DFT results

## MoO(OH)* → MoO* + OH* on Mo(111)
RPBE//rev-vdW-DF2 results
remark: this method puts whole depositions too far uphill
reaction energy relative to isolated adsorbed species, without coadsorbate interactions: 0.24 eV

## the aqueous cleavage of the Ti-O bond of Ti(OH)3-OSi(OH)3 (a cluster model of a silicate of Ti) by OH⁻, 3 further explicit waters, etchant at 1 mol/L, hydrolysis
LC-ωPBE-D3(BJ)/SMD//B3LYP-D4 results
remark: this method missed its lab check; the vibrations don't confirm a saddle; the metal has fewer neighbors than in many solids, so may react far more easily than its film; the metal may hold too few waters; ωB97M-V's barriers on metals are below measured ones; forms with a further bridge, which can be much lower, were left out
Gibbs energy of activation at 25 °C taken as the largest increase from the reactants or any preceding minimum: 41.2 kJ mol⁻¹
common logarithm of the transition-state theory (TST) rate per bond per second in 1 molar etchant at 25 °C: 5.6

## SiH₃⁺ + Se + 2e⁻ fragmentation channel of gas-phase Se(SiH₃) under electron ionization
CCSD(T)//ωB97X-D3(BJ) results
remark: not checked against measurements
thermochemical onset at 0 K: 11.18 eV

## unsupported w-ZnO(0001) film (P6_3mc, 2 cation layers), 2×2 cell, with 2 × (OH⁻ added on the positive face and H⁺ added on the negative face) per 36 Å² cell
PBEsol on r2SCAN+rVV10 geometries results
remark: not checked against measurements; rough, as the bare film leaves this phase
E_ads per charge pair put on the faces of the bare film by taking up H₂O (negative if favourable): -0.584 eV

## the gas-phase dissociative ionization e⁻ + ReS3 → ReS2 + S⁺ + 2 e⁻
B2GP-PLYP-D3(BJ)//ωB97X-D3(BJ) results
remark: not checked against measurements; spin-contaminated
thermochemical onset at 0 K: 15.52 eV

## amorphous SiO2 with 4.1 OH per nm², reaction O-H* + Mo(NMe2)4 → O-Mo(NMe2)3* + HNMe2 (Mo(NMe2)4 = tetrakis(dimethylamido)molybdenum) at a full inhibitor layer of acetic acid (bound by AcOH + OH* → C2H3O2* + H2O; 3.4 per nm²), 1.45 nm² cell
r2SCAN+rVV10 results
remark: not checked against measurements; from a constrained structure, not a true saddle; one patch of a glass that a learned potential made; the slab has a lower form
ETS relative to the separated reactants: 0.25 eV
activation energy Ea referenced to the adsorbed state: 1.01 eV

## TiN(100) (clean surface), inhibitor layer of butyltrihydroxysilane (bound by Si(nBu)(OH)3 → SiC4H11O3* + ½ H2), 1.78 nm² cell
RPBE//r2SCAN+rVV10 results
remark: r2SCAN+rVV10 missed its lab check on layers' densities and losses; its electronic state is in doubt
saturation density of molecules, until sites are exhausted or further molecules bind over 1.6 eV more weakly than the first: 4.5 molecules per nm²

## paired Sc_Ga and O_N substituents at the 180° DW on (213̄0) in wz-GaN, an IDB* with a kink every 2½ cells, whose step moves those kinks, charge +1, defect at (0.333, 0.667, 0) and (-0.333, 0.333, 0) of the non-polar parent's cell, one defect per 87 Å² of wall
PBEsol on r2SCAN+rVV10 geometries results
remark: not checked against measurements; uncorrected for its images' field, which can attract the wall
highest overall energy barrier for domain-wall motion past the defect in the easier direction: 1.379 eV
maximum cumulative energy rise as the domain wall passes the defect, harder direction: 1.409 eV